Within HSE06 with spin–orbit coupling, RhSbSe in P2$_{1}$3, #198 is found to have a S (undoped, τ ∝ 1/DOS, 600 K) of 841 μV/K and a S (undoped, τ ∝ 1/DOS, 900 K) of 514 μV/K.